Calculated properties

indium niobate in No. 30, under biaxial strain of +2.4% in the (001) plane by DFT (PBEsol) -> ε(0) 24
Cl6 In2 Pb1 in No. 146 by DFT (PBEsol) -> ε(0) 14
Ba2 Cu1 F1 O2 in No. 166 by DFT (PBEsol) -> ε(0) 13
ordered Si0.5Ge0.5O2 in No. 1 by DFT (r2SCAN) -> ε(0) 5